Computed values

Zn2Pd12NbTa (I4/mmm); AM05; N(E) within ~0.4 eV of EF: 0.505 states/eV per atom
Mn3RuS6 (R-3), neutral interstitial H, simulation box of 30 atoms; DFT-r2SCAN (remark: not the ground state); N(E) within ~0.4 eV of EF: 0.401 states/eV per atom; near-EF spin polarization: 87.44 %; net magnetic moment of the simulation cell (spin only): 34 μB; max. atomic spin moment ms: 3.987 μB
Hf3WO8 (P2); vdW-DF2; N(E) within ~0.4 eV of EF: 0.528 states/eV per atom
Hf7ZrN6 (Pm), neutral O interstitial, 28-atom cell; r²SCAN-L; N(E) within ~0.4 eV of EF: 0.330 states/eV per atom
Al2Pt7CaSr2 (C2/m), Zn dopant on an Al site, substitution level 1/6; DFT-r2SCAN; N(E) within ~0.4 eV of EF: 0.391 states/eV per atom
Ag4PdSr (P-6m2), neutral Sr vacancy, simulation box of 36 atoms; DFT-r2SCAN; N(E) within ~0.4 eV of EF: 0.266 states/eV per atom
Na2AgPbCl6 (R3), neutral Cl vacancy (site 1 of 2), 30-atom cell; BEEF-vdW; N(E) within ~0.4 eV of EF: 0.254 states/eV per atom
La4SbAs2Te (P2/m); DFT-PBEsol; N(E) within ~0.4 eV of EF: 0.316 states/eV per atom
Ti6InBi (Amm2), neutral In-on-Ti antisite (site 4 of 4), 32-atom cell; DFT-PBEsol; N(E) within ~0.4 eV of EF: 1.188 states/eV per atom
NbCa5N4F2 (Amm2), neutral interstitial Ca, simulation box of 36 atoms; DFT-HSE06; N(E) within ~0.4 eV of EF: 0.078 states/eV per atom
L10 PtCo (P4/mmm), Lu dopant on a Pt site, substitution level 1/16; BLYP; N(E) within ~0.4 eV of EF: 1.226 states/eV per atom; near-EF spin polarization: -60.57 %; net magnetic moment of the simulation cell (spin only): 33.41 μB; max. atomic spin moment ms: 1.813 μB
Sr2Pd4InAs3 (C222), Co substituting for Pd (site 1 of 3), 1 in 12; DFT-r2SCAN; N(E) within ~0.4 eV of EF: 0.496 states/eV per atom; near-EF spin polarization: -1.53 %; net magnetic moment of the simulation cell (spin only): 2.011 μB; max. atomic spin moment ms: 1.824 μB
Hf3N (P6_322); SCAN; N(E) within ~0.4 eV of EF: 0.488 states/eV per atom
BaRuIn3 (R-3m), Ir substituting for Ru, 1 in 7; DFT-HSE06; N(E) within ~0.4 eV of EF: 0.462 states/eV per atom
Ga13Mg3 (Amm2), Al dopant on a Ga site (site 3 of 7), substitution level 1/26; DFT-r2SCAN; N(E) within ~0.4 eV of EF: 0.342 states/eV per atom
IrInO4 (P21/c); r²SCAN+SOC; N(E) within ~0.4 eV of EF: 0.441 states/eV per atom
CoYSb2 (P4/nmm), neutral Co vacancy, simulation box of 32 atoms; DFT-HSE06; N(E) within ~0.4 eV of EF: 0.304 states/eV per atom; near-EF spin polarization: -19.19 %; net magnetic moment of the simulation cell (spin only): 11.99 μB; max. atomic spin moment ms: 1.779 μB
Hf2Cr3Si (P63/mmc); SOGGA; N(E) within ~0.4 eV of EF: 0.922 states/eV per atom
Mg2B (P-3m1), C dopant on a B site, substitution level 1/18; v2-sregTM; N(E) within ~0.4 eV of EF: 0.298 states/eV per atom
In3Cu8Mg (P3m1), Si dopant on an In site (next to 12 Cu, 3 In and 1 Mg), substitution level 1/9; DFT-r2SCAN; N(E) within ~0.4 eV of EF: 0.224 states/eV per atom
ZnY8Te4Se3 (R-3m); DFT-HSE06; N(E) within ~0.4 eV of EF: 0.362 states/eV per atom
Pd3Co11 (P3m1); DFT (LDA); N(E) within ~0.4 eV of EF: 1.017 states/eV per atom; near-EF spin polarization: -46.81 %; max. atomic spin moment ms: 1.732 μB
GaZn2Rh4Ti (P4/mmm); DFT-r2SCAN; N(E) within ~0.4 eV of EF: 0.235 states/eV per atom
TiPt4S3Se7 (Cm), Sb substituting for Se (site 5 of 7), 14.3% Sb; DFT-r2SCAN; N(E) within ~0.4 eV of EF: 0.211 states/eV per atom